Simulation summary

Calculations on La2YFe9 (R-3m) with DFT-r2SCAN yield a lanthanum electric field gradient (Vzz) of -13.2 ×10²¹ V/m², a quadrupole asymmetry parameter for lanthanum of 0.00, a La NQCC (absolute value) of 66.0 MHz, a highest NQR transition frequency for La of 14.1 MHz, an yttrium electric field gradient (Vzz) of 8.53 ×10²¹ V/m² and a quadrupole asymmetry parameter for yttrium of 0.00. With r2SCAN+rVV10, we obtain for Fr2Cu2VTe4 (C222) a magnetization M of 0.11 μB/atom. Calculations on C5H6Br2S5 (P-1) with r2SCAN+rVV10 yield a C–H nearest-neighbor distance of 1.09 Å, a shortest C–C distance of 1.37 Å, a C–S nearest-neighbor distance of 1.69 Å and a S–Br nearest-neighbor distance of 2.48 Å. With DFT-r2SCAN, we obtain for MoPdPt4 (C2/m) a mean net atomic charge of Mo from Bader analysis of 1.24 e, a mean net atomic charge of Pd from Bader analysis of 0.03 e and a mean net atomic charge of Pt from Bader analysis of -0.32 e. Calculations on Li4CaP2 (R-3m) with DFT-r2SCAN yield an electron effective mass for density of states calculations of 1.5 mₑ, an effective conduction band density of states (300 K) of 4.6e+19 cm^-3, a CB1–CB2 separation of 1.09 eV, a hole mass of 0.57 mₑ, a hole density-of-states effective mass of 1.2 mₑ and an effective density of states at the valence band edge at 300 K of 3.4e+19 cm^-3. With DFT-r2SCAN, we obtain for Ca3Mg2In4 (C2/m) a Bader volume averaged over Ca sites of 16.0 Å3, a Bader volume averaged over Mg sites of 11.1 Å3 and a Bader volume averaged over In sites of 42.9 Å3. Calculations on MgP4O11 (magnesium ultraphosphate) (Cmce) with DFT-r2SCAN yield a magnesium electric field gradient (Vzz) of -0.185 ×10²¹ V/m², a quadrupole asymmetry parameter for magnesium of 0.45, a Mg NQCC (absolute value) of 0.889 MHz and a highest NQR transition frequency for Mg of 0.257 MHz. Calculations on Tc8N (P-3m1) with DFT-r2SCAN yield a plasma frequency of 5.16 eV, a √⟨v_F²⟩ of 4.27 ×10⁵ m/s, a ρλ of 8.44 ×10⁻¹⁶ Ω m², a lowest free-carrier plasma energy of 4.80 eV, a largest principal value of ωp of 5.81 eV and a ρλ product along the best axis of 6.94 ×10⁻¹⁶ Ω m². With r2SCAN+rVV10, we obtain for C18H20MnN4O8 (P-1) a H–O nearest-neighbor distance of 0.98 Å, a H–C nearest-neighbor distance of 1.08 Å, a C–O nearest-neighbor distance of 1.20 Å, a N–C nearest-neighbor distance of 1.20 Å, a shortest C–C distance of 1.38 Å and a Mn–O nearest-neighbor distance of 2.13 Å. With r2SCAN+rVV10, we obtain for Rb2Pb2S3 (C2/c) a Pb–S nearest-neighbor distance of 2.63 Å and a Rb–S nearest-neighbor distance of 3.23 Å. With r2SCAN + spin-orbit coupling, we obtain for C13H10N2O6S (P-1) a r2SCAN-calculated gap including spin-orbit effects of 2.03 eV. With r2SCAN+rVV10, we obtain for MgPuI4 (P2/m) a saturation magnetization of 0.31 T and a spin polarisation at the Fermi level of 100 %. Calculations on NiVBr6 (P-31m) with r2SCAN+U+rVV10 shifted to the HSE06 gap yield a static refractive index n(0) of 2.45, an optical dielectric constant of 6.02, a long-wavelength birefringence of 0.276, a 589 nm birefringence of 1.256, a photon energy hν at the 1 per micron onset of direct absorption of 1.65 eV and a calculated E_onset − Eg of 0.22 eV. Calculations on Ag5OF5 (C2/m) with DFT-r2SCAN yield a product of resistivity and electron mean free path along the least favourable axis of 199 ×10⁻¹⁶ Ω m². With r2SCAN+rVV10, we obtain for LiAuBr4 (P21/c) a 5d-projected electron count per Au site in the occupied bands of 9.2, an occupied Au 5d band center relative to the valence band maximum of -3.79 eV, a 4p-projected electron count per Br site in the occupied bands of 5.4 and an occupied Br 4p band center relative to the valence band maximum of -1.75 eV. Calculations on Ba2Sr2Au3 (I213) with DFT-r2SCAN yield an imaginary part of the dielectric constant due to interband transitions at 0.5 eV of 55, an imaginary part of the dielectric constant due to interband transitions at 0.75 eV of 44, an imaginary part of the dielectric constant due to interband transitions at 1 eV of 30, an imaginary part of the dielectric constant due to interband transitions at 1.25 eV of 27, an imaginary part of the dielectric constant due to interband transitions at 1.5 eV of 22 and an imaginary part of the dielectric constant due to interband transitions at 2 eV of 7.5.